Simulation summary

We ran optB86b-vdW on a sheet of WMoS4 (C2/m) (1 layer) and found that its ionization potential is 6.0 eV.
We ran DFT-PBE on the (100) facet of TiVO4 (Pmn2_1) (7.3 Å film) and found that its ionization potential is 4.2 eV.
As measured, ZnSe (phase not stated) has an ionisation energy of 6.82 eV (photothreshold). We ran PBE+D3(BJ) on a sheet of ZnSe (P4/nmm) (4 layers) and found that its ionization potential is 5.7 eV.
We ran RPBE+D3 on the (100) facet of Li3PSe4 (I-42m) (6.0 Å film) and found that its ionization potential is 5.1 eV.